hexagonal La₂O₃, Zr_{La} center, charge 0, spin 1/2, about Cs symmetry, nucleus: La with 7 O at 2.34 to 2.77 Å, 6.4 Å from the atom with the most spin, mean of 2 alike by PBEsol on HSE06 geometries (remark: hardly checked against measurements for such a metal; this charge is never the stable one; the isotropic part lacks core polarization) → ¹³⁹La isotropic hyperfine coupling constant 13.2 MHz, anisotropic HF constant b of ¹³⁹La (defined by A∥ = a + 2b) -0.28 MHz